The zinc vacancy (V_{Zn}) in ZnO in F-43m (growth conditions giving the lowest defect formation energy) was studied in r2SCAN with HSE06 band edges, where its E_form at the VBM (q = +2) equals 4.47 eV, its E_form at the VBM (q = -1) equals 5.34 eV and its E_form at the VBM (q = -2) equals 6.78 eV. Within r2SCAN with HSE06 band edges, zinc on the sodium site (Zn_{Na}) in NaZnP in P4/nmm (growth conditions giving the lowest defect formation energy) (remark: further charges may be stable) is found to have an E_form at the VBM (q = +1) of 0.68 eV, an E_form at the VBM (q = 0) of 1.67 eV and an E_form at the VBM (q = -1) of 2.65 eV. Mg on Al's site in kyanite (Al2SiO5) in P-1 (site 2i at 0.45 0.7 0.7, in the growth that favours it most) was studied in r2SCAN with HSE06 band edges (remark: further charges may be stable), where its E_form at the VBM (q = +1) equals 2.82 eV, its E_form at the VBM (q = 0) equals 1.84 eV and its E_form at the VBM (q = -1) equals 3.34 eV. Fluorine at the selenium position (F_{Se}) in HgCd2SeS2 in Cmc21 (growth conditions giving the lowest defect formation energy) was studied in r2SCAN+rVV10 with HSE06 band edges, where its E_form at the VBM (q = +1) equals -0.13 eV and its E_form at the VBM (q = -1) equals 2.39 eV.